{"compound": "Pt₃TiSe₈", "space_group": "C2/m, monoclinic", "system": "+2.4% (100) biaxial strain", "method": "r2SCAN+D3(BJ)", "lattice constant a [Å]": 22.16, "lattice constant b [Å]": 3.776, "lattice constant c [Å]": 6.495, "density [g/cm³]": 8.073, "mean distance to the nearest neighbour [Å]": 2.535, "shortest distance from Ti to its first shell of neighbours [Å]": 2.584}